First-principles data

Crystal; Space group; System; Theory; Remark; Isotropic ⁴⁷Ti hyperfine coupling a [MHz]
4H-carborundum; -; Si_{C}–Ti_{Si} complex, 4H polytype, charge +1, spin 1/2, on the quasi-cubic site of C and the quasi-cubic site of Si, about C3v symmetry, nucleus: Ti with 4 C at 1.97 to 2.16 Å and 4 Si at 2.49 to 2.57 Å, part of the defect, 2.49 Å from the atom with the most spin; DD-PBE0 on HSE06 geometries; "transition-metal guests' couplings missed their lab check; much of the isotropic part may be the PAW potential's error; the orbital term is left out, and may be large"; 4.39
monoclinic hafnium dioxide; P2_1/c, No. 14; C_{O}–Ti_{Hf} complex, charge +1, spin 1/2, on the O site with 3 Hf at a mean 2.08 Å, about C1 symmetry, nucleus: Ti with 1 C at 1.96 Å and 6 O at 1.99 to 2.23 Å, part of the defect, 1.96 Å from the atom with the most spin; PBEsol on HSE06 geometries; "transition-metal guests' couplings missed their lab check; this charge is never the stable one; much of the isotropic part may be the PAW potential's error; the orbital term is left out, and may be large"; 4.30
B1 magnesia; -; Al_{Mg}–Ti_{Mg} complex, charge 0, spin 3/2, about C2v symmetry, nucleus: Ti with 6 O at 2.23 to 2.24 Å, part of the defect and with the most spin; r2SCAN on HSE06 geometries; "transition-metal guests' couplings missed their lab check; much of the isotropic part may be the PAW potential's error; the orbital term is left out, and may be large; in a test radical the isotropic part was over 25% off the all-electron value"; 7.70
wurtzite aluminium nitride; -; Ti_{Al}–H_{i} complex, charge -2, spin 1, about Cs symmetry, nucleus: Ti with 1 H at 1.76 Å and 4 N at 2.11 to 2.19 Å, part of the defect and with the most spin; DD-PBE0 on HSE06 geometries; "transition-metal guests' couplings missed their lab check; much of the isotropic part may be the PAW potential's error; the orbital term is left out, and may be large"; 30.1